{"compound": "diamond cubic Si", "space_group": "Fd-3m", "system": "Al on Si's site next to N on Si's site, charge -1, spin 1/2, about Cs symmetry, nucleus: Si with 3 Si at 2.33 Å, with the most spin", "method": "HSE06 hybrid DFT", "remark": "the isotropic part lacks core polarization", "eigenvalue of A(²⁹Si) closest to zero [MHz]": -210, "intermediate-magnitude principal value of the ²⁹Si hyperfine tensor [MHz]": -211, "largest-magnitude principal component of A(²⁹Si) [MHz]": -386}